Relaxed structures from a DFT study of these cases:
- dicarbonyl(cyclopentadienyl)cobalt adsorbed on a full inhibitor layer of butanethiol (bound by BuSH → C4H9S* + ½ H2; 6.1 per nm²) on bare Co(0001)
- the reaction CoCp(CO)2 → Co(CO)2* + C5H5* (CoCp(CO)2 = dicarbonyl(cyclopentadienyl)cobalt) at a full inhibitor layer of butanethiol (bound by BuSH → C4H9S* + ½ H2; 6.1 per nm²) on bare Co(0001)
- the reaction [C4H9S]* + CoCp(CO)2 → [C4H9S]Co(C5H5)(CO)* + CO (CoCp(CO)2 = dicarbonyl(cyclopentadienyl)cobalt) at a full inhibitor layer of butanethiol (bound by BuSH → C4H9S* + ½ H2; 6.1 per nm²) on bare Co(0001)
- dicarbonyl(cyclopentadienyl)cobalt adsorbed on a full inhibitor layer of butanethiol (bound by BuSH → C4H9S* + ½ H2; 6.1 per nm²), less one molecule per cell, on bare Co(0001)
- the reaction [C4H9S]* + CoCp(CO)2 → [C4H9S]Co(C5H5)(CO)* + CO (CoCp(CO)2 = dicarbonyl(cyclopentadienyl)cobalt) at a full inhibitor layer of butanethiol (bound by BuSH → C4H9S* + ½ H2; 6.1 per nm²), less one molecule per cell, on bare Co(0001)
- the reaction CoCp(CO)2 → Co(C5H5)(CO)* + CO* (CoCp(CO)2 = dicarbonyl(cyclopentadienyl)cobalt) at a full inhibitor layer of butanethiol (bound by BuSH → C4H9S* + ½ H2; 6.1 per nm²), less one molecule per cell, on bare Co(0001)

They can include metastable forms and reference structures, such as a clean host or a free molecule. Learned potentials proposed many of the starting structures, and made any amorphous part.

A slab (C39Co113H77O2S8, net moment 200.6 μB), relaxed in r2SCAN+rVV10 with the first 56 atoms held:
239
Lattice="13.0347 0 0 -6.5174 11.2884 0 0 0 30" pbc="T T F"
Co 3.724 0.537 6
Co 10.242 0.537 6
Co -0.466 1.344 6
Co 6.052 1.344 6
Co 1.862 2.15 6
Co 8.38 2.15 6
Co 4.19 2.957 6
Co 10.707 2.957 6
Co 0 3.763 6
Co 6.517 3.763 6
Co 2.328 4.569 6
Co 8.845 4.569 6
Co -1.862 5.375 6
Co 4.655 5.375 6
Co 0.465 6.182 6
Co 6.983 6.182 6
Co -3.724 6.988 6
Co 2.793 6.988 6
Co -1.397 7.794 6
Co 5.121 7.794 6
Co 0.931 8.601 6
Co 7.448 8.601 6
Co -3.259 9.407 6
Co 3.259 9.407 6
Co -0.931 10.213 6
Co 5.586 10.213 6
Co -5.121 11.02 6
Co 1.397 11.02 6
Co 5.121 0.269 8.001
Co 11.638 0.269 8.001
Co 0.931 1.075 8.001
Co 7.448 1.075 8.001
Co 3.259 1.881 8.001
Co 9.776 1.881 8.001
Co -0.931 2.688 8.001
Co 5.586 2.688 8.001
Co 1.397 3.494 8.001
Co 7.914 3.494 8.001
Co 3.724 4.3 8.001
Co 10.242 4.3 8.001
Co -0.465 5.107 8.001
Co 6.052 5.107 8.001
Co 1.862 5.913 8.001
Co 8.38 5.913 8.001
Co -2.328 6.719 8.001
Co 4.19 6.719 8.001
Co 0 7.526 8.001
Co 6.517 7.526 8.001
Co -4.19 8.332 8.001
Co 2.328 8.332 8.001
Co -1.862 9.138 8.001
Co 4.655 9.138 8.001
Co 0.466 9.945 8.001
Co 6.983 9.945 8.001
Co -3.724 10.751 8.001
Co 2.793 10.751 8.001
Co 0.922 8.603 10.035
Co 3.27 9.413 10.039
Co 1.409 11.045 10.04
Co 3.73 0.546 10.087
Co 10.268 0.54 10.059
Co -0.451 1.337 10.096
Co 6.07 1.348 10.07
Co 1.875 2.147 10.063
Co 8.401 2.16 10.093
Co 4.194 2.97 10.066
Co 10.721 2.951 10.051
Co -0.004 3.768 10.052
Co 6.532 3.766 10.064
Co 2.323 4.574 10.065
Co 8.842 4.576 10.051
Co -1.864 5.389 10.062
Co 4.664 5.382 10.055
Co 0.46 6.197 10.074
Co 6.987 6.194 10.079
Co -3.719 6.997 10.053
Co 2.795 6.989 10.051
Co -1.4 7.81 10.093
Co 5.127 7.803 10.056
Co 7.453 8.598 10.074
Co -3.25 9.399 10.081
Co -0.935 10.234 10.063
Co 5.604 10.196 10.079
Co -5.11 11.017 10.069
Co 10.226 4.293 11.939
Co 2.306 8.352 11.939
Co 0.503 9.972 11.935
Co 2.79 10.74 11.943
Co 11.648 0.242 12.031
Co 5.185 0.3 12.036
Co 0.998 1.066 12.024
Co 9.854 1.841 12.038
Co 3.279 1.909 12.035
Co -0.949 2.691 12.029
Co 5.582 2.685 12
Co 1.368 3.481 12.002
Co 7.9 3.505 12.025
Co 3.723 4.319 11.993
Co -0.462 5.097 12.004
Co 6.036 5.083 11.98
Co 1.843 5.928 12.007
Co 8.422 5.919 12.02
Co -2.336 6.708 12.025
Co 4.16 6.721 11.996
Co 6.497 7.527 12.03
Co -4.209 8.328 12.029
Co 4.591 9.103 12.034
Co 7.015 9.964 12.035
Co -3.715 10.752 12.014
Co 7.494 1.081 12.056
Co 0.006 7.598 12.054
Co -1.8 9.222 12.056
S -0.917 6.417 13.693
S 4.59 1.649 13.83
S 8.56 2.093 13.823
S 0.421 2.372 13.763
S 3.157 5.724 13.773
S 7.082 6.203 13.768
S -3.229 9.241 13.832
S 5.665 9.817 13.825
H 0.448 10.938 14.491
H 2.108 10.392 14.632
H 10.896 0.361 14.815
H 2.732 0.096 14.873
H 4.666 3.79 14.934
H 3.092 7.83 14.936
H 6.249 3.009 14.972
C 5.18 2.845 15.128
H 2.194 3.289 15.102
H 0.77 4.34 15.088
H 9.813 5.055 15.131
C 1.107 3.308 15.207
C 3.562 6.872 15.171
H 4.645 7.018 15.158
H -4.999 10.12 15.173
C -3.928 10.34 15.158
C 1.321 10.953 15.158
C 5.206 11.024 15.159
H 12.598 0.375 15.282
H -1.748 4.127 15.297
C 7.532 7.068 15.339
H 8.607 7.248 15.287
H 7.016 8.032 15.308
C 8.274 1.092 15.373
C -1.461 6.255 15.437
H -0.498 8.954 15.511
H 1.094 8.239 15.625
C -2.278 5.005 15.687
H -2.02 7.168 15.661
H 9.21 1.156 15.93
H 7.519 1.65 15.931
H -0.546 6.256 16.036
C 0.376 8.864 16.162
H 3.954 9.696 16.301
H 1.986 6.116 16.412
H -2.201 10.313 16.433
C 4.889 10.252 16.429
C 4.855 2.285 16.5
H -0.453 2.622 16.515
C 0.641 2.684 16.507
H 6.08 5.994 16.505
C 3.07 6.265 16.469
C -3.253 10.01 16.478
C 0.954 10.238 16.455
H 5.259 1.269 16.593
H 1.007 1.653 16.564
H 3.767 2.186 16.595
H 3.505 5.265 16.577
H 7.687 5.305 16.554
C 7.143 6.255 16.555
H -3.253 8.923 16.627
H 5.669 9.496 16.588
H 8.814 3.491 17.003
H 0.218 10.84 17.005
H 0.079 8.343 17.074
H 1.832 10.164 17.11
H 10.362 2.693 17.223
C -2.536 4.847 17.184
H 10.532 0.598 17.532
C 9.771 3.56 17.526
H 5.054 4.18 17.505
H -3.105 5.711 17.545
H 2.619 0.472 17.555
C 5.392 3.147 17.637
H 6.487 3.18 17.585
H 2.857 8.05 17.643
C 1.114 3.461 17.731
H 2.206 3.542 17.714
H 0.74 4.489 17.671
H -1.577 4.876 17.717
C 3.404 7.104 17.697
H 4.469 7.366 17.683
H -4.99 10.392 17.693
C -3.929 10.672 17.675
C 4.809 11.146 17.663
H 12.26 0.422 17.753
C 7.419 7.013 17.851
H 8.469 7.325 17.874
H 6.832 7.94 17.859
H 9.579 3.471 18.596
O 8.276 1.115 18.913
H 3.595 9.849 18.917
C 4.556 10.368 18.949
C 4.957 2.632 19.001
C 0.659 2.822 19.035
C 3.064 6.39 18.999
C -3.264 10.286 18.99
H -2.21 10.579 18.999
H 1.044 1.802 19.126
H 3.866 2.638 19.094
H -0.432 2.765 19.082
H 7.684 5.265 19.103
H 3.611 5.446 19.082
H 6.041 5.906 19.106
H 1.998 6.16 19.051
C 7.097 6.187 19.09
H -3.304 9.203 19.145
H 5.331 9.613 19.111
H 5.294 1.604 19.152
O 0.54 8.421 19.533
C 7.745 0.502 19.73
H 5.366 3.242 19.811
H -3.751 10.765 19.844
H 4.544 11.032 19.817
H 1.004 3.391 19.902
H 3.314 7.003 19.867
H 7.311 6.739 20.008
C 0.499 9.426 20.091
Co 0.416 10.906 20.953
H 4.442 0.926 21.404
C 5.298 0.506 21.907
H 6.734 2.214 21.972
C 6.516 1.184 22.207
H -1.781 9.662 22.203
C -1.061 10.456 22.329
C 7.4 0.278 22.884
C 0.237 10.319 22.944
H 8.393 0.506 23.237
H 0.644 9.407 23.352

A slab (C39Co113H77O2S8, net moment 200.6 μB), relaxed in r2SCAN+rVV10 with the first 56 atoms held:
239
Lattice="13.0347 0 0 -6.5174 11.2884 0 0 0 30" pbc="T T F"
Co 3.724 0.537 6
Co 10.242 0.537 6
Co -0.466 1.344 6
Co 6.052 1.344 6
Co 1.862 2.15 6
Co 8.38 2.15 6
Co 4.19 2.957 6
Co 10.707 2.957 6
Co 0 3.763 6
Co 6.517 3.763 6
Co 2.328 4.569 6
Co 8.845 4.569 6
Co -1.862 5.375 6
Co 4.655 5.375 6
Co 0.465 6.182 6
Co 6.983 6.182 6
Co -3.724 6.988 6
Co 2.793 6.988 6
Co -1.397 7.794 6
Co 5.121 7.794 6
Co 0.931 8.601 6
Co 7.448 8.601 6
Co -3.259 9.407 6
Co 3.259 9.407 6
Co -0.931 10.213 6
Co 5.586 10.213 6
Co -5.121 11.02 6
Co 1.397 11.02 6
Co 5.121 0.269 8.001
Co 11.638 0.269 8.001
Co 0.931 1.075 8.001
Co 7.448 1.075 8.001
Co 3.259 1.881 8.001
Co 9.776 1.881 8.001
Co -0.931 2.688 8.001
Co 5.586 2.688 8.001
Co 1.397 3.494 8.001
Co 7.914 3.494 8.001
Co 3.724 4.3 8.001
Co 10.242 4.3 8.001
Co -0.465 5.107 8.001
Co 6.052 5.107 8.001
Co 1.862 5.913 8.001
Co 8.38 5.913 8.001
Co -2.328 6.719 8.001
Co 4.19 6.719 8.001
Co 0 7.526 8.001
Co 6.517 7.526 8.001
Co -4.19 8.332 8.001
Co 2.328 8.332 8.001
Co -1.862 9.138 8.001
Co 4.655 9.138 8.001
Co 0.466 9.945 8.001
Co 6.983 9.945 8.001
Co -3.724 10.751 8.001
Co 2.793 10.751 8.001
Co 10.261 0.543 10.042
Co 2.322 4.583 10.044
Co 0.935 8.599 10.044
Co 3.275 9.404 10.041
Co 1.412 11.029 10.027
Co 3.732 0.548 10.088
Co -0.452 1.347 10.081
Co 6.062 1.356 10.06
Co 1.874 2.151 10.056
Co 8.395 2.171 10.063
Co 4.196 2.966 10.058
Co 10.72 2.965 10.063
Co -0.005 3.777 10.056
Co 6.529 3.776 10.052
Co 8.843 4.584 10.079
Co -1.864 5.386 10.076
Co 4.672 5.391 10.06
Co 0.468 6.203 10.089
Co 6.992 6.187 10.07
Co -3.713 7.008 10.059
Co 2.806 6.981 10.072
Co -1.392 7.812 10.098
Co 5.128 7.802 10.073
Co 7.453 8.602 10.075
Co -3.247 9.401 10.084
Co -0.935 10.232 10.073
Co 5.6 10.205 10.075
Co -5.11 11.022 10.068
Co 7.478 1.069 11.95
Co 3.719 4.305 11.935
Co 0.502 9.959 11.943
Co 2.784 10.747 11.936
Co 5.175 0.299 12.033
Co 11.621 0.273 12.02
Co 0.991 1.075 12.017
Co 9.818 1.847 12.011
Co 3.267 1.907 12.034
Co -0.928 2.693 12.02
Co 5.6 2.697 12.011
Co 1.385 3.496 11.985
Co 7.906 3.471 12.034
Co 10.231 4.306 11.995
Co -0.448 5.117 12.022
Co 6.031 5.079 12.025
Co 1.875 5.881 12.044
Co 8.419 5.976 12.016
Co -2.335 6.723 12.027
Co 4.198 6.736 12.034
Co 6.502 7.523 12.014
Co 2.31 8.337 11.966
Co -4.219 8.354 12.035
Co 4.591 9.129 12.028
Co 7.009 9.975 12.024
Co -3.708 10.761 12.015
Co 0.013 7.594 12.062
Co -1.804 9.222 12.085
S -0.932 6.485 13.716
S 4.599 1.764 13.808
S 0.459 2.462 13.759
S 9.275 3.041 13.753
S 7.108 5.841 13.833
S 5.592 10.03 13.791
S 3.114 6.164 13.894
S -3.266 9.23 13.862
H 7.174 1.114 14.47
H 8.682 0.239 14.572
H 10.796 0.498 14.847
H 1.436 7.583 14.892
H 3.027 8.368 14.905
H -5.042 10.443 14.93
H 2.985 0.089 14.972
H 4.512 3.892 14.966
H 0.622 4.498 15.015
H 5.582 7.338 14.977
H 7.248 7.955 14.997
C 8.037 0.935 15.126
H 2.115 3.557 15.126
C 6.627 7.066 15.137
C 2.498 7.431 15.099
C -3.969 10.388 15.129
H 12.514 0.594 15.238
C 4.978 2.932 15.206
H 6.06 3.078 15.201
C 1.027 3.498 15.19
C 5.146 11.204 15.159
C 8.762 2.241 15.345
H -3.161 5.584 15.465
C -1.31 6.667 15.511
H 0.66 9.628 15.481
H -0.736 10.689 15.502
H -1.766 7.655 15.614
H 8.132 2.98 15.849
H -1.759 4.585 15.766
H 9.679 2.121 15.928
C -2.211 5.554 16.01
H -0.345 6.664 16.028
C 0.132 10.369 16.087
C 7.553 0.264 16.406
H 4.03 9.805 16.356
C 4.93 10.424 16.44
H 3.392 2.271 16.492
C 4.485 2.348 16.516
H -0.539 2.785 16.473
C 0.553 2.892 16.495
C 6.855 6.413 16.49
C 2.743 6.902 16.502
C -3.68 9.855 16.522
H 4.859 1.323 16.625
H 0.957 1.878 16.59
H 6.253 5.499 16.551
H 2.325 5.891 16.575
H 7.902 6.098 16.562
H -4.01 8.81 16.592
H 5.764 9.725 16.563
H 3.822 6.789 16.658
H -2.6 9.848 16.706
H 7.02 0.993 17.029
H -0.222 9.871 16.994
H 1.896 11.225 17
H -5.458 10.676 17.409
H 2.456 0.441 17.503
C -2.441 5.653 17.517
H 1.059 7.812 17.482
H 2.498 8.801 17.5
H 10.455 0.641 17.637
H 8.857 4.348 17.638
H 0.539 4.724 17.624
H 5.482 7.655 17.596
C 2.145 7.769 17.605
H 7.13 8.232 17.605
C -4.379 10.685 17.595
C 11.359 0.024 17.68
H 12.203 0.72 17.681
C 4.915 3.173 17.725
H 6.004 3.306 17.702
C 0.96 3.716 17.712
H 2.048 3.842 17.717
H 4.483 4.179 17.656
H -2.99 6.575 17.744
C 6.522 7.323 17.667
H 10.395 3.522 17.865
H -1.476 5.754 18.026
C 9.851 4.447 18.079
C 4.511 2.512 19.036
C 0.507 3.079 19.02
C 6.753 6.643 19.01
C 2.486 7.242 18.993
H 4.021 9.797 19.003
C -4.087 10.195 19.006
C 4.854 10.502 18.97
H 4.974 1.525 19.129
H 0.919 2.071 19.125
H 3.426 2.374 19.088
H -0.582 2.993 19.058
H 6.147 5.737 19.097
H 2.089 6.233 19.134
H 7.8 6.349 19.125
H 3.569 7.194 19.138
H -4.354 9.14 19.122
H 5.78 9.926 19.054
H 9.73 4.518 19.162
O -0.879 8.191 19.161
H -3.023 10.296 19.234
O 8.297 0.156 19.646
H 6.494 7.301 19.843
H 2.072 7.877 19.781
H -4.647 10.765 19.752
H 4.774 11.147 19.847
H 4.813 3.109 19.9
H 0.828 3.665 19.884
C -0.693 9.045 19.91
C 0.88 10.978 20.19
Co -0.46 10.317 21.035
H 3.805 0.759 21.238
C 4.485 0.158 21.82
H -2.998 9.438 21.827
C -2.178 10.07 22.133
H 6.167 1.554 22.253
C 5.73 0.572 22.356
C -1.052 9.651 22.927
C -0.193 10.754 23.062
H -0.887 8.657 23.311
H 0.759 10.768 23.568

A slab (C39Co113H77O2S8, net moment 201.2 μB), relaxed in r2SCAN+rVV10 with the first 56 atoms held:
239
Lattice="13.0347 0 0 -6.5174 11.2884 0 0 0 30" pbc="T T F"
Co 3.724 0.537 6
Co 10.242 0.537 6
Co -0.466 1.344 6
Co 6.052 1.344 6
Co 1.862 2.15 6
Co 8.38 2.15 6
Co 4.19 2.957 6
Co 10.707 2.957 6
Co 0 3.763 6
Co 6.517 3.763 6
Co 2.328 4.569 6
Co 8.845 4.569 6
Co -1.862 5.375 6
Co 4.655 5.375 6
Co 0.465 6.182 6
Co 6.983 6.182 6
Co -3.724 6.988 6
Co 2.793 6.988 6
Co -1.397 7.794 6
Co 5.121 7.794 6
Co 0.931 8.601 6
Co 7.448 8.601 6
Co -3.259 9.407 6
Co 3.259 9.407 6
Co -0.931 10.213 6
Co 5.586 10.213 6
Co -5.121 11.02 6
Co 1.397 11.02 6
Co 5.121 0.269 8.001
Co 11.638 0.269 8.001
Co 0.931 1.075 8.001
Co 7.448 1.075 8.001
Co 3.259 1.881 8.001
Co 9.776 1.881 8.001
Co -0.931 2.688 8.001
Co 5.586 2.688 8.001
Co 1.397 3.494 8.001
Co 7.914 3.494 8.001
Co 3.724 4.3 8.001
Co 10.242 4.3 8.001
Co -0.465 5.107 8.001
Co 6.052 5.107 8.001
Co 1.862 5.913 8.001
Co 8.38 5.913 8.001
Co -2.328 6.719 8.001
Co 4.19 6.719 8.001
Co 0 7.526 8.001
Co 6.517 7.526 8.001
Co -4.19 8.332 8.001
Co 2.328 8.332 8.001
Co -1.862 9.138 8.001
Co 4.655 9.138 8.001
Co 0.466 9.945 8.001
Co 6.983 9.945 8.001
Co -3.724 10.751 8.001
Co 2.793 10.751 8.001
Co 1.868 2.165 10.042
Co 10.715 2.956 10.029
Co 8.846 4.572 10.049
Co 0.483 6.181 10.047
Co -3.719 6.988 10.048
Co -1.409 7.814 10.036
Co 0.927 8.619 10.043
Co 3.276 9.408 10.012
Co -5.11 11.02 10.037
Co 3.724 0.547 10.067
Co 10.287 0.554 10.079
Co -0.454 1.34 10.072
Co 6.076 1.353 10.097
Co 8.384 2.128 10.092
Co 4.202 2.966 10.08
Co -0.001 3.781 10.061
Co 6.52 3.759 10.07
Co 2.336 4.572 10.099
Co -1.843 5.402 10.063
Co 4.661 5.368 10.089
Co 6.974 6.185 10.082
Co 2.8 6.992 10.055
Co 5.124 7.788 10.064
Co 7.45 8.594 10.051
Co -3.262 9.406 10.067
Co -0.927 10.243 10.05
Co 5.59 10.22 10.089
Co 1.399 11.038 10.052
Co 10.253 4.331 11.936
Co -0.02 7.527 11.921
Co 2.314 8.37 11.926
Co 2.796 10.751 11.949
Co 5.114 0.281 11.997
Co 0.984 1.051 11.975
Co 3.223 1.902 11.994
Co -0.933 2.693 11.973
Co 1.341 3.473 12.022
Co 7.908 3.479 11.986
Co 6.085 5.053 12.036
Co 8.407 5.946 12.008
Co 1.84 5.951 12.017
Co 4.157 6.705 12.017
Co -2.319 6.752 12.026
Co 6.513 7.557 12.019
Co -4.209 8.329 12.006
Co 4.61 9.09 11.995
Co -1.825 9.189 11.972
Co 0.481 9.938 12.01
Co 7.038 9.967 11.976
Co -3.711 10.75 12.026
Co 7.441 1.065 12.133
Co 9.814 1.896 12.11
Co 5.583 2.665 12.059
Co 3.731 4.304 12.08
Co -0.435 5.156 12.052
Co 11.64 0.218 12.265
C 10.092 0.504 13.363
S 9.467 3.381 13.726
S 0.349 2.255 13.762
S 3.152 5.673 13.803
S 6.972 6.215 13.781
S -3.168 9.24 13.778
S 5.808 9.835 13.783
S 4.384 1.927 13.857
S -1.434 5.884 13.921
H -0.385 8.719 13.899
C 7.338 1.297 13.997
Co 1.52 10.825 14.1
H 2.154 7.973 14.384
O 9.853 0.428 14.568
C 0.313 9.217 14.558
O 7.134 2.014 14.908
C 1.643 8.79 14.869
H 2.046 3.418 14.993
H 5.56 3.581 15.136
H 8.796 5.361 15.09
H 8.702 7.129 15.146
H 4.15 7.497 15.059
H 11.069 2.332 15.164
C 1.005 3.203 15.216
H 0.451 4.145 15.217
C 8.121 6.207 15.233
C -3.558 10.292 15.248
H -4.607 10.572 15.16
H -2.961 11.202 15.156
C 4.632 3.043 15.324
C 10.33 3.112 15.342
H 3.814 3.759 15.342
C 3.95 6.449 15.295
H 0.395 6.613 15.329
H 0.131 0.085 15.399
H 4.91 5.938 15.367
C -0.691 6.655 15.424
H -1 7.695 15.44
C -0.021 10.275 15.442
H -0.945 10.829 15.436
H -2.185 4.057 15.488
C 5.862 10.622 15.453
H 4.908 11.127 15.576
C 2.109 9.566 15.945
C 1.104 10.508 16.278
H 5.357 1.364 16.442
H 1.408 1.487 16.437
H 8.998 1.787 16.374
H 5.364 8.796 16.448
H -2.29 9.032 16.446
H 7.079 9.121 16.379
H 3.107 9.539 16.353
C 0.842 2.423 16.507
C 9.416 2.784 16.506
H 8.562 3.469 16.522
H 6.736 5.198 16.52
C 7.341 6.111 16.531
H 2.206 6.861 16.487
C -3.267 9.52 16.525
C 6.107 9.594 16.537
H -0.208 2.141 16.637
C 4.694 2.219 16.594
H 2.806 5.221 16.633
C 3.12 6.265 16.552
H 6.638 6.945 16.595
H -3.999 8.715 16.634
H -0.875 4.95 16.749
H -2.265 6.021 16.734
C -1.17 6.002 16.705
H 3.701 1.815 16.817
H 7.704 0.007 17.014
H 6.237 3.336 17.566
C 1.311 3.2 17.736
H 2.385 3.393 17.655
H 8.903 6.969 17.749
H 4.23 7.693 17.721
H -4.153 11.07 17.731
H 4.165 11.275 17.663
H 11.008 2.168 17.82
C 10.153 2.851 17.842
C 5.213 3.015 17.786
H 0.828 4.182 17.755
H 8.872 5.223 17.758
C 8.229 6.107 17.773
C 3.898 6.655 17.806
C -3.284 10.404 17.768
H -2.404 11.052 17.753
H 4.621 3.929 17.91
H 4.809 6.054 17.861
C -0.606 6.73 17.923
H 0.485 6.678 17.889
H -0.855 7.796 17.854
C 6.044 10.204 17.941
H 10.571 3.851 17.992
H -6.333 11.078 17.979
C 4.643 10.61 18.387
H 3.995 9.739 18.51
H 6.455 9.484 18.657
H 8.849 1.479 18.9
H 5.804 1.308 18.984
C 1.026 2.463 19.038
C 9.243 2.493 19.009
H 1.541 1.499 19.067
C 5.193 2.21 19.078
H 8.388 3.173 19.061
H 6.756 5.267 19.13
C 7.423 6.131 19.065
C 3.096 6.491 19.09
H 6.802 7.029 19.123
H 2.246 7.177 19.113
H -2.456 8.924 19.121
H -4.217 8.997 19.132
C -3.31 9.603 19.062
H -0.044 2.27 19.153
H 2.704 5.474 19.185
C -1.107 6.158 19.242
H 4.176 1.895 19.328
H -0.828 5.105 19.346
H -2.197 6.218 19.31
H 4.671 11.135 19.344
H 5.581 2.788 19.919
H 1.357 3.04 19.904
H 8.074 6.115 19.942
H -3.276 10.256 19.937
H 9.77 2.545 19.965
H 3.712 6.696 19.968
H -0.689 6.697 20.096

A slab (C32Co112H72S8, net moment 201 μB), relaxed in r2SCAN+rVV10 with the first 56 atoms held:
224
Lattice="13.0347 0 0 -6.5174 11.2884 0 0 0 27.5" pbc="T T F"
Co 3.724 0.537 6
Co 10.242 0.537 6
Co -0.466 1.344 6
Co 6.052 1.344 6
Co 1.862 2.15 6
Co 8.38 2.15 6
Co 4.19 2.957 6
Co 10.707 2.957 6
Co 0 3.763 6
Co 6.517 3.763 6
Co 2.328 4.569 6
Co 8.845 4.569 6
Co -1.862 5.375 6
Co 4.655 5.375 6
Co 0.465 6.182 6
Co 6.983 6.182 6
Co -3.724 6.988 6
Co 2.793 6.988 6
Co -1.397 7.794 6
Co 5.121 7.794 6
Co 0.931 8.601 6
Co 7.448 8.601 6
Co -3.259 9.407 6
Co 3.259 9.407 6
Co -0.931 10.213 6
Co 5.586 10.213 6
Co -5.121 11.02 6
Co 1.397 11.02 6
Co 5.121 0.269 8.001
Co 11.638 0.269 8.001
Co 0.931 1.075 8.001
Co 7.448 1.075 8.001
Co 3.259 1.881 8.001
Co 9.776 1.881 8.001
Co -0.931 2.688 8.001
Co 5.586 2.688 8.001
Co 1.397 3.494 8.001
Co 7.914 3.494 8.001
Co 3.724 4.3 8.001
Co 10.242 4.3 8.001
Co -0.465 5.107 8.001
Co 6.052 5.107 8.001
Co 1.862 5.913 8.001
Co 8.38 5.913 8.001
Co -2.328 6.719 8.001
Co 4.19 6.719 8.001
Co 0 7.526 8.001
Co 6.517 7.526 8.001
Co -4.19 8.332 8.001
Co 2.328 8.332 8.001
Co -1.862 9.138 8.001
Co 4.655 9.138 8.001
Co 0.466 9.945 8.001
Co 6.983 9.945 8.001
Co -3.724 10.751 8.001
Co 2.793 10.751 8.001
Co 3.731 0.544 10.045
Co 6.067 1.353 10.032
Co 6.541 3.774 10.047
Co 5.115 7.8 10.045
Co 3.264 9.402 10.045
Co 1.408 11.023 10.03
Co 10.258 0.545 10.054
Co -0.463 1.345 10.092
Co 1.864 2.154 10.053
Co 8.401 2.166 10.072
Co 4.207 2.98 10.088
Co 10.719 2.966 10.078
Co 0 3.775 10.06
Co 2.358 4.561 10.108
Co 8.853 4.591 10.071
Co -1.865 5.385 10.084
Co 4.657 5.357 10.099
Co 0.473 6.187 10.058
Co 6.971 6.199 10.064
Co -3.726 7.009 10.061
Co 2.792 6.981 10.056
Co -1.403 7.81 10.079
Co 0.928 8.597 10.052
Co 7.452 8.618 10.061
Co -3.247 9.402 10.08
Co -0.93 10.218 10.06
Co 5.595 10.204 10.075
Co -5.116 11.027 10.065
Co 7.465 1.055 11.946
Co 2.776 10.745 11.95
Co 5.157 0.295 11.954
Co 11.621 0.26 12.03
Co 0.98 1.076 12.021
Co 9.814 1.833 12.036
Co 3.259 1.876 11.955
Co -0.921 2.705 12.034
Co 5.659 2.666 11.996
Co 1.375 3.478 12.008
Co 7.921 3.5 12.006
Co 10.199 4.283 12.05
Co -0.451 5.121 12.003
Co 6.089 5.072 12.005
Co 1.838 5.908 12.013
Co 8.397 5.962 12.016
Co -2.369 6.735 12.017
Co 4.186 6.731 11.978
Co -0.041 7.531 12.023
Co 6.503 7.59 11.982
Co 2.291 8.339 11.97
Co -4.231 8.371 12.029
Co 4.588 9.124 12.022
Co 0.492 9.941 11.959
Co 7.003 10.011 12.032
Co -3.7 10.775 11.992
Co -1.802 9.219 12.076
Co 3.76 4.297 12.266
S 0.428 2.359 13.804
S 9.307 3.062 13.799
S 3.132 6.02 13.797
S 6.858 6.298 13.752
S -1.044 6.392 13.783
S -3.22 9.26 13.838
S 5.575 9.94 13.824
S 4.517 2.674 13.858
H 3.146 0.242 14.756
H 11.557 0.769 14.926
H 8.946 6.679 14.921
H 2.126 3.603 15.007
H -0.631 8.458 14.952
H 3.723 10.871 15.048
H 6.474 3.321 15.082
H 0.744 7.338 15.089
H 4.593 7.355 15.147
H 2.971 8.062 15.057
H -4.796 10.535 15.124
C -3.703 10.545 15.092
C 4.804 11.011 15.137
H -1.762 3.138 15.157
C 1.074 3.389 15.208
H 0.511 4.326 15.165
H 5.19 4.537 15.226
H -2.639 4.672 15.232
C 7.991 6.231 15.208
C 3.526 7.134 15.228
C -0.341 7.426 15.158
C 5.409 3.468 15.279
C 10.285 3.587 15.283
H 8.133 5.167 15.405
H 7.25 8.008 16.152
H -1.981 10.245 16.33
C 7.352 6.941 16.387
C -3.07 10.147 16.416
H 1.503 1.742 16.506
C 0.878 2.64 16.513
H 2.099 6.212 16.549
C 3.165 6.468 16.54
H 6.336 6.554 16.533
C -0.883 6.93 16.484
H -1.978 6.973 16.457
C 5.343 10.561 16.484
H 6.42 10.769 16.525
H 5.222 1.783 16.594
H 9.53 2.047 16.579
H -0.157 2.286 16.581
C 4.975 2.852 16.592
C 9.604 3.14 16.561
H 8.572 3.51 16.579
H 3.701 5.515 16.62
H -0.623 5.873 16.612
H -3.268 9.084 16.604
H 5.235 9.474 16.57
H 3.884 2.915 16.681
H 3.169 0.734 17.437
H -3.866 7.112 17.528
H 11.296 1.026 17.597
H -0.685 8.775 17.569
C -3.564 10.963 17.605
H 3.579 11.038 17.623
H 6.714 3.436 17.714
C 1.199 3.49 17.74
H 2.228 3.858 17.677
H 0.564 4.384 17.732
C 8.143 6.757 17.677
C 3.499 7.338 17.748
H 4.563 7.593 17.723
C -0.37 7.733 17.674
H 0.725 7.743 17.661
H 2.958 8.289 17.672
H -4.656 10.876 17.673
C 4.658 11.229 17.67
H -1.656 3.304 17.769
C 5.626 3.53 17.794
C 10.339 3.644 17.8
H 5.413 4.606 17.768
H -2.65 4.738 17.769
H 8.22 5.687 17.902
H 7.419 8.558 18.642
C 7.513 7.49 18.854
C -2.929 10.516 18.915
H -1.843 10.631 18.881
C 1.001 2.732 19.046
H -1.957 7.162 19.041
C -0.864 7.174 19.003
C 5.213 10.741 19.001
H 1.649 1.853 19.09
H -0.03 2.381 19.146
C 5.153 2.937 19.115
C 9.688 3.188 19.098
H -0.522 6.144 19.146
H 2.103 6.405 19.125
C 3.167 6.651 19.067
H 6.511 7.106 19.063
H -3.142 9.462 19.114
H 5.067 9.664 19.114
H 6.287 10.937 19.07
H 5.39 1.872 19.169
H 9.642 2.097 19.15
H 4.07 3.038 19.224
H 8.663 3.562 19.178
H 3.724 5.717 19.17
H 8.107 7.379 19.764
H -0.508 7.766 19.848
H -3.299 11.098 19.762
H 4.731 11.235 19.848
H 1.227 3.359 19.911
H 3.411 7.285 19.922
H 5.622 3.428 19.97
H 10.24 3.543 19.97
